Computed values

HF on Si-terminated tetragonal MoSi2(112) in the presence of preadsorbed fluorine (9.7 × 10¹⁴ atoms/cm²), surface cell area 1.24 nm²
functional: rev-vdW-DF2
remark: the surface itself rearranges; may include a further rebuilding of the surface
adsorbate F–H bond length: 0.95 angstrom